Calculated properties

Compound & Symmetry & Case & Functional & Result \\
\hline
Mo$_2$Al$_3$ & C2/m, monoclinic & - & r2SCAN+SOC & ΔH$_f$ -0.22 eV atom⁻¹ \\
V$_5$Ni & P2/m, monoclinic & +1.5% biaxial strain in the (001) plane & r2SCAN+rVV10 & N(E) within ~0.2 eV of E$_F$ 1.190 states/eV per atom; strain energy per atom 4.539 meV atom⁻¹; mean in-plane stress (negative in compression) 3.598 GPa \\